Calculated properties

According to PBEsol, Ti5Pt4NiGe5 (space group R3m, #160) has a hole mass (harmonic mean over directions) of 0.799 m_e.
According to LDA, CaFe2Si2 (space group I4/mmm) (remark: doubtful) has a volume of 14 Å³ per atom.